DFT results

compound	space group	system	method	remark	result
Si diffusion within the Σ5 symmetric tilt grain boundary with (310) boundary plane and [001] tilt axis in fcc Ir	-	-	RPBE	the same calculation in r2SCAN missed its lab check	energy of the segregated solute minus that at its most stable site in bulk Ir -0.89 eV
near-interfacial B_i defect in an a-Al$_{2}$O$_{3}$/a-InGaZn$_{4}$O$_{7}$ stack	-	1.2 Å inside a-InGaZn$_{4}$O$_{7}$ from interface 1, O coordination number 3 (q = +3) and 3 (q = +1)	HSE06	one site in one model; its depth differs with its charge	M$_{tot}$ (spin) for charge state +3 0.00 μ_B; shortest bond length of the B atom, to O, charge state +3 1.352 Å; IAO partial charge on B (charge state +3) 0.60 e
RhSi	#62	V impurity, chemical potentials bounded by the elemental phases or spontaneous vacancy formation, competing compounds not considered	PBEsol on r²SCAN geometries	not checked against measurements	Rh-rich equilibrium activation enthalpy of interstitial diffusion, with its most stable site as the zero of energy 3.44 eV; Si-rich equilibrium activation enthalpy of interstitial diffusion, with its most stable site as the zero of energy 4.30 eV
reaction Mo((CH3)3CN)2* → Mo((CH3)3CN)* + (CH3)3CN* on Mo/N-terminated β-Mo2N(001)	-	-	r²SCAN+rVV10//rev-vdW-DF2	this method puts whole depositions too far uphill; the program warned about an electronic state	Δ$_{r}$E for separately adsorbed species 1.44 eV